DFT results

Nb5VN6 (P-6) / MACE-MPA-0 (machine-learned potential) / volume 11.2 Å³ per atom
AlBN2 (Cm), C_N (4-fold site), 1/16 substitution / LDA / net spin moment of the cell 1 μB / largest spin moment on one atom 0.594 μB
Ca2PtZn (010) surface (Amm2), t_film = 8.5 Å / GGA-PBE / mean distance to the nearest neighbour 2.735 Å / distance between the film's outermost nuclei 6.492 Å / shortest distance between two atoms 2.527 Å
PtNiGeSi (100) surface (Pmn21), t_film = 3.5 Å / GGA-PBE / work function 4.81 eV
InAl3As4 (Cm), (010) surface, 4.1 Å film / r²SCAN / electron affinity 3.60 eV
RbSrCO3F, film, in (11-20) orientation,, ~8 Å thick, outermost O replaced by Se / HSE06@PBE / electron affinity 2.01 eV
VReSeS3, atomically thin sheet / GGA-PBE / energy of mixing from VReS4 and VReSe4 as such sheets 2.149 meV/atom
Ga2AlNP2 (100) surface (Imm2), t_film = 7.2 Å / r²SCAN / calculated smallest direct gap 0.799 eV
Zn2CdS3 (100) surface (Cmc21), t_film = 11.9 Å / SevenNet-l3i5 (machine-learned potential) / surface energy 0.35 J/m²
Lu2PtCoSb2 (R3m) / r²SCAN / density of states within about 0.4 eV of the Fermi level 0.587 states/eV per atom
LuAl3 (P63/mmc) / GGA-PBEsol / density of states within about 0.2 eV of the Fermi level 0.420 states/eV per atom
AlAsN2O (Cc) / HSE06@PBE / calculated smallest direct gap 4.813 eV
TaCo2Al (110) surface (P4/mmm), t_film = 5.9 Å / r²SCAN (remark: doubtful: it includes the strain energy of another functional's geometry) / surface energy 2.49 J/m²
YScInN3, film, in (110) orientation,, film thickness ~10 Å / GGA-PBE / calculated band gap 0.72 eV
Nb4CN2 (100) surface (I4/mmm), t_film = 4.4 Å / GGA-PBE / surface energy 1.57 J/m²
Si3Ge2Sn (P3m1) / PET-OMat-S (machine-learned potential) / formation energy 0.10 eV per atom